DFT results

Crystal  Symmetry  Theory  Net moment [μB per atom]
Ti₃CrGa₂C₂  #156  r2SCAN  0.00
Cs₂Ni₃PuF₁₂  #12  r2SCAN+U  0.11
Cs₃Pa₃US₈  #166  r2SCAN+rVV10  0.00
Na₃Np₃PuS₈  #166  r2SCAN  1.07
YNi₂PaO₆  #14  r2SCAN+U  0.00
Sr₂PtSbO₆  #12  r2SCAN  0.00
simple cubic bismuth  -  r2SCAN+rVV10  0.00
Cs₂PbNiCl₆  #225  r2SCAN+U+rVV10  0.00
magnesium cobalt pyrophosphate  #14  r2SCAN+U  0.00
WFe₅Si₄  #123  r2SCAN  0.00
Rb₄CuZn₃F₁₂  #139  r2SCAN+U  0.05
Cs₃CaTc₂O₈  #164  r2SCAN  0.21
RbNa₂PuF₆  #146  r2SCAN  0.50
AgNiF₄  #14  r2SCAN+U  0.00
ZnMnSiO₅  #2  r2SCAN+U  0.00
Sr₂AlIrO₆  #225  r2SCAN  0.00
Nb₃Te₂Se₄  #156  r2SCAN+rVV10  0.00
CuPd2PtO6  Cmmm  r2SCAN+U  0.09
BiIr₂O₆  #162  r2SCAN  0.00
Na₂UZr₂S₆  #12  r2SCAN  0.32
Y₂Fe₃Rh  #194  r2SCAN  1.14
Pu2O2Cl  P-3m1  r2SCAN  0.00
YAg₆F₁₂  #148  r2SCAN  0.16
MoFe₂B  #63  r2SCAN  0.00